First-principles data

La<sub>3</sub>MoO<sub>6</sub> (R-3), calculated at 600 K by r2SCAN+U -> lattice thermal conductivity along the a axis 3.9 W/(m K), b-direction phonon thermal conductivity k<sub>ph</sub> 3.9 W/(m K), κ<sub>L</sub> along c 2.7 W/(m K)
LiMgVO<sub>4</sub> (Cmcm), calculated at 300 K by DFT (r2SCAN) -> lattice contribution to the thermal conductivity 8.3 W/(m K), isotopically pure lattice thermal conductivity 8.3 W/(m K), lattice thermal conductivity at a crystallite size of 100 nm 6.2 W/(m K), thermal diffusivity due to phonons 3.0 mm²/s, ρc_v 2.79 MJ/(m³ K), heat-capacity-weighted mean anharmonic linewidth relative to frequency (%) 3.8
chalcopyrite AgGaSe2 (I-42d), at 300 K by DFT (r2SCAN) -> lattice thermal conductivity along the a axis 0.86 W/(m K), b-direction phonon thermal conductivity k<sub>ph</sub> 0.86 W/(m K), κ<sub>L</sub> along c 0.76 W/(m K) [experiment: thermal conductivity 1.1 W/(m K) (single crystal, in the basal plane), thermal conductivity 1 W/(m K) (single crystal, along c)]
CeRu4As12 (Im-3), at 300 K by DFT (r2SCAN) (remark: metallic, and in good metals electrons carry most of the heat; the lattice part leaves out scattering by electrons, so may be too high) -> lattice contribution to the thermal conductivity 6.5 W/(m K), isotopically pure lattice thermal conductivity 6.6 W/(m K), lattice thermal conductivity at a crystallite size of 100 nm 4.2 W/(m K), thermal diffusivity due to phonons 3.1 mm²/s, ρc_v 2.11 MJ/(m³ K), heat-capacity-weighted mean anharmonic linewidth relative to frequency (%) 0.53
Sr5(O2)(PO4)3 (P63/m), at 300 K by DFT (r2SCAN) (remark: metallic, and in good metals electrons carry most of the heat; the lattice part leaves out scattering by electrons, so may be too high) -> lattice thermal conductivity along the a axis 1.3 W/(m K), b-direction phonon thermal conductivity k<sub>ph</sub> 1.3 W/(m K), κ<sub>L</sub> along c 2.1 W/(m K)
beta-FeP<sub>4</sub>, calculated at 300 K by DFT (r2SCAN) -> lattice contribution to the thermal conductivity 49 W/(m K), isotopically pure lattice thermal conductivity 50 W/(m K), lattice thermal conductivity at a crystallite size of 100 nm 22 W/(m K), thermal diffusivity due to phonons 22 mm²/s, ρc_v 2.28 MJ/(m³ K), heat-capacity-weighted mean anharmonic linewidth relative to frequency (%) 0.17
Sr<sub>4</sub>Te<sub>3</sub>Se (P2/c), calculated at 300 K by r2SCAN+rVV10 -> lattice contribution to the thermal conductivity 5.4 W/(m K), isotopically pure lattice thermal conductivity 5.5 W/(m K), lattice thermal conductivity at a crystallite size of 100 nm 3.6 W/(m K), thermal diffusivity due to phonons 4.7 mm²/s, ρc_v 1.15 MJ/(m³ K), heat-capacity-weighted mean anharmonic linewidth relative to frequency (%) 1.0
La<sub>2</sub>B<sub>4</sub>O<sub>9</sub> (P-1), calculated at 300 K by DFT (r2SCAN) -> lattice thermal conductivity along the a axis 6.5 W/(m K), b-direction phonon thermal conductivity k<sub>ph</sub> 5.2 W/(m K), κ<sub>L</sub> along c 5.7 W/(m K)
NiTi<sub>3</sub>V<sub>2</sub>(PO<sub>4</sub>)<sub>6</sub> (R3), calculated at 300 K by r2SCAN+U -> lattice thermal conductivity along the a axis 4.1 W/(m K), b-direction phonon thermal conductivity k<sub>ph</sub> 4.1 W/(m K), κ<sub>L</sub> along c 3.9 W/(m K)
Ca<sub>2</sub>InVO<sub>6</sub> (P2<sub>1</sub>/c), calculated at 300 K by DFT (r2SCAN) -> lattice thermal conductivity along the a axis 3.4 W/(m K), b-direction phonon thermal conductivity k<sub>ph</sub> 3.2 W/(m K), κ<sub>L</sub> along c 3.6 W/(m K)
BaAu<sub>2</sub>GeSe<sub>4</sub> (I222), calculated at 300 K by r2SCAN+rVV10 -> lattice contribution to the thermal conductivity 0.97 W/(m K), isotopically pure lattice thermal conductivity 0.98 W/(m K), lattice thermal conductivity at a crystallite size of 100 nm 0.80 W/(m K), thermal diffusivity due to phonons 0.67 mm²/s, ρc_v 1.45 MJ/(m³ K), heat-capacity-weighted mean anharmonic linewidth relative to frequency (%) 3.1
spinel Lu<sub>2</sub>MnS<sub>4</sub>, calculated at 600 K by DFT (r2SCAN) -> lattice contribution to the thermal conductivity 3.6 W/(m K), isotopically pure lattice thermal conductivity 3.6 W/(m K), lattice thermal conductivity at a crystallite size of 100 nm 1.9 W/(m K), thermal diffusivity due to phonons 2.1 mm²/s, ρc_v 1.75 MJ/(m³ K), heat-capacity-weighted mean anharmonic linewidth relative to frequency (%) 3.9